the aqueous cleavage of the Si-N bond of Si(NH2)3-N(SiH3)2 (a cluster model of silicon nitride) by H2SO4, 3 further explicit waters, etchant at 1 mol/L, its parts already together, associative path; r²SCAN-D4/SMD//B3LYP-D4 (remark: this method missed its lab check; probably overstates the barrier, as another protonated group would leave first; ωB97M-V's Si-N barriers are far below those from measured etch rates); Gibbs energy barrier at 25 °C (largest rise from the reactants or any minimum reached first): 71.9 kJ/mol; log10 of the Eyring rate per bond in s⁻¹ (25 °C, 1 mol/L of preassociated etchant): 0.2
HCOOH on freestanding 1L-MoS2, molecular adsorbate, areal density 0.72 nm⁻²; RPBE-D3//r²SCAN+rVV10 (remark: not checked against measurements); adsorption energy (negative if bound): -0.23 eV
Cl/Si(110), reaction SiH4(g) + Cl* → H* + SiH3Cl(g) (exchange with a surface group; the two bonds swap partners) at a surface Si atom, in-plane supercell area 1.25 nm²; HSE06-D3(BJ)//r²SCAN+rVV10 (remark: not checked against measurements; includes the strain of a crowded layer); activation barrier (from the adsorbed state): 2.23 eV; transition-state energy (relative to the separated reactants): 2.03 eV; reverse barrier (from the adsorbed products): 2.74 eV; overall barrier (largest rise from any state to a later one, desorption included): 2.23 eV
the product complex of the gas-phase ligand exchange Ga(C2H5)3 + AlH3 → GaH(C2H5)2 + AlH2(C2H5), singlet; PW6B95-D3(BJ)//ωB97X-D3(BJ) (remark: not checked against measurements); enthalpy at 298 K relative to the separated reactants: -140.2 kJ/mol
GaMe3 adsorbed on fluorinated β-Ga2O3(010), with 2.9 terminal F and 8.7 bridging F per nm², molecular adsorbate, areal density 0.73 nm⁻²; ωB97M-V//r²SCAN+rVV10 (remark: not checked against measurements; partly dissociated, with a bond stretched by over 18%; the surface is metastable, as it has a lower form; at best metastable, as a reacted form is lower in r2SCAN+rVV10); adsorption energy (negative if bound): -1.28 eV
tetragonal (P42/nmc) phase of Hf0.5Zr0.5O2 doped with Co on 3.12% of cation sites, with 1.56% of the O sites vacant for charge compensation, 0 GPa, Zr16Hf15CoO63 quasirandom supercell, single configuration; r²SCAN+rVV10; effective coordination number of O: 3.3; mean bond length of O: 2.143 Å
reactant complex of the gas-phase protolysis Rh(Me-amd)(CO)2 + HI → RhI(CO)2 + HMe-amd, singlet; HMe-amd: N,N'-dimethylacetamidine, Me-amd: N,N'-dimethylacetamidinate; r²SCAN-D4//ωB97X-D3(BJ) (remark: not checked against measurements); enthalpy at 298 K relative to the separated reactants: -51.5 kJ/mol
amorphous InGaZnO4 (a-InGaZnO4), Zn atom (neighbours O at 1.91, 1.91, 1.97 and 2.39 Å; nearest metal Ga at 2.84 Å; 2.69 Å from the defect) at an O vacancy (charge +2; the missing O was bonded to 1 In, 1 Ga and 1 Zn; nearest metals In at 2.2 Å, Ga at 2.4 Å, Zn at 2.7 Å, Zn at 2.8 Å and In at 3.2 Å); r²SCAN (remark: such values missed their lab check; a learned potential made the glass); quadrupole coupling C_Q of ⁶⁷Zn: 40.0 MHz; field-gradient asymmetry η: 0.52
CH2CHCHC* → CHCHCHC* + H* on the Al-terminated θ-CuAl2(001) surface; optB88-vdW//rev-vdW-DF2 (remark: the same calculation in rev-vdW-DF2 missed its lab check); activation barrier from the adsorbed reactant: 1.31 eV
non-crystalline ZrO2, one Ar atom, lowest-energy site in one cell, centered 2.24 Å from the nearest atom of the pristine glass, shortest contact Ar–O 2.59 Å; r²SCAN+rVV10 (remark: not checked against measurements; a learned potential made the glass); solution energy (from the free gas, negative if bound): 1.16 eV; zero-point correction to the solution energy: 0.04 eV
surface reaction N(CH3)3(ads) + O(ads) → CH3N(CH2)CH3(ads) + OH(ads) on W(110); RPBE//rev-vdW-DF2 (remark: not checked against measurements); reaction energy (each species adsorbed separately): 0.65 eV
amorphous HfO2 surface with an OH density of 6.7 nm⁻², reaction [CH3O3S]* + Hf(NMe2)4 → NMe2* + [CH3O3S]Hf(NMe2)3* (Hf(NMe2)4 = tetrakis(dimethylamido)hafnium) at a full inhibitor layer of methanesulfonic acid (bound by MeSO3H + OH* → CH3SO3* + H2O; 4.2 per nm²), lateral cell area 1.19 nm², under 10 Pa of gas; transition-state theory on optB88-vdW//r²SCAN+rVV10 (remark: not checked against measurements; from a constrained structure, not a true saddle; in the adsorbed product the ligand only bridges to the surface; one patch of a glass that a learned potential made; the constraint may raise the top; the product can fall back, so it assumes a further step that takes 1 s; with estimated vibrations); log10 of the net rate per site in s⁻¹, ignoring competing reactions (150 °C): -29.6; log10 of the net rate per site in s⁻¹, ignoring competing reactions (250 °C): -27.9; log10 of the net rate per site in s⁻¹, ignoring competing reactions (350 °C): -26.8